Simulation summary

When PtCoCu6 (P4/mmm) (+2.4% biaxial strain in the (001) plane) is calculated with r2SCAN meta-GGA, the electronic density of states near the Fermi level (within about 0.2 eV) is 0.369 states/eV per atom, the near-E_F spin polarization is -27.02 % and the largest on-site spin moment is 1.816 Bohr magnetons.

We ran PET-OMat-S (machine-learned potential) on monoclinic Sn3Ni3Pd (Cm) (remark: without LO-TO splitting) and found that its highest phonon wavenumber at q = 0 (without LO–TO splitting) is 240 1/cm.